Computed values

Formula  Case  Theory  Remark  Closest nonbonded contact between adsorbate B and surface Cl [Å]  Largest adsorption-induced change in B-F bond length [Å]
Si0.5Ge0.5(100)-(2×1) with Cl-capped dimers (one Cl per dimer atom) and adsorbed BF3  coverage 0.82 per nm², intact  r2SCAN+rVV10  one random arrangement of the alloy  3.01  0.003